Computed values

orthorhombic HfO2(100)/amorphous SiO2 stack, Hf atom (bonded to 1 H at 1.95 Å and 7 O at 2.02 to 2.35 Å; bonded to the added H; 1.0 Å into the orthorhombic HfO2 from the interface) at interstitial H (charge -1; 1.1 Å into the orthorhombic HfO2 from the interface) in a stack by r²SCAN ΔSCF on HSE06 geometries (remark: atoms' shifts narrowly missed their lab check; one small model of the interface; the frozen core made Hf's shifts 21% too large in test molecules) → core-level Hf 4f binding-energy shift (relative to the mean line inside the orthorhombic HfO2 without the defect) -0.57 eV